Computed values

Task: estimate the scalar-relativistic ωB97M-V result for an isolated pair of neutral Mg and Cs atoms (lowest electronic state found, spin-unrestricted) (remark: unlike r2SCAN's).
Answer: twice the total spin projection (2S_z) at 0.9 Å 1

Task: estimate the DFT (r2SCAN) result for the (111) coherent twin boundary in Si (Fd$\bar{3}$m) (free-hole density of 10×10²⁰ /cm³) (remark: not checked against measurements).
Answer: planar fault energy 15.8 mJ/m²